Simulation summary

Compound	Symmetry	Case	Functional	Remark	WF [eV]
La2NiGa10 (101) surface	No. 139	4.2 Å slab	PBEsol	-	4.02
Ba2In2Bi2P (010) surface	No. 12	6.5 Å slab	HSE06	-	3.71
MgLa2Zn	P4/mmm	(110) surface, 8.0 Å film	r2SCAN+SOC	-	3.14
IrRhZn4Si2	-	(11-20)-oriented film, t ≈ 8 Å, outermost Ir atoms replaced with Ru	HSE06	-	4.81
Sc3RhIn3Sn2	P-62m	(10-10) surface, 12.7 Å film	PBEsol	-	3.84
Ga8Al3 (100) surface	No. 12	4.3 Å slab	PBEsol+SOC	doubtful	4.46
Pd4Cu (110) surface	No. 139	7.7 Å slab	BEEF-vdW	-	5.27
Nb2Mo3Si10 (001) surface	No. 69	11.4 Å slab	r2SCAN	-	3.73
SnGe4C (100) surface	No. 119	7.6 Å slab, dangling bonds saturated with H	rMS-RPBEl	-	3.94
CaPdGa2Ge (100) surface	No. 107	6.2 Å slab	vdW-DF3-opt1	-	4.19
IrRhCoCu (11-20) surface	No. 156	4.0 Å slab	optB88-vdW	-	4.24
LaSc2Ga4 (010) surface	No. 71	8.3 Å slab	r2SCAN+SOC	-	3.67